First-principles data

formula; symmetry; case; functional; result
Cd5Hg3S8; P3m1; P3m1 order with 12% unlike pairs; DFT (r2SCAN); "median ħω of optical transitions 5.005 eV; ΔE relative to the P3m1 ordered structure (25% unlike pairs) -0.698 meV atom⁻¹"
Ti₄GeN₂; Cmcm, no. 63; -; PET-OMat-S (machine-learned potential); formation energy -1.3 eV per atom
Sn₄S₂Se₅Te; P3m1, no. 156; -; HSE12s; calculated energy gap 0.0 eV
LuHI₂; P6₃/mmc, no. 194; uniaxial strain ε = -0.8% along [112̄0]; r2SCAN+D3(BJ); mean atomic volume 25 A^3/atom
In3NP2; P3m1; -; DFT (r2SCAN); "elastic stiffness coefficient c44 30.59 GPa; ν (Hill average) 0.311; empirically estimated Vickers hardness 5.200 GPa; aggregate compressional wave velocity V_P 4.889 km/s; transverse elastic wave velocity in the polycrystal 2.562 km/s; Debye characteristic temperature from elastic data 303.7 K"
InAl2B2BiSb4; Imm2; +1.5% shear strain between [001] and [100]; DFT (r2SCAN); "avg. NN distance r_NN 2.466 angstrom; minimum first-shell coordination distance d_min of Bi 2.699 angstrom; maximum first-shell Bi–neighbour separation r_max 2.827 angstrom"
CuSn₂Sb₃; Cc, no. 9; under 4 GPa; DFT (r2SCAN); "maximum first-shell Sb–neighbour separation r_max 2.811 angstrom; volume change -6.690 %"
Mn2CoGa; P4/mmm; -; DFT (PBEsol); formation energy -0.1 eV per atom
HfVPb₃S₁₀; P3m1, no. 156; -; rev-vdW-DF2; mean atomic volume 22 A^3/atom
AuSbAs; P2₁3, no. 198; under 1 GPa; DFT (r2SCAN); mean atomic volume 23 A^3/atom
Sc₂Ir₃In₂; R3m, no. 160; -; DFT (r2SCAN); electronic density of states near the Fermi level (within about 0.2 eV) 0.593 states/eV per atom
GeSi₈C₃; P3m1, no. 156; -; mBEEF; mean atomic volume 15 A^3/atom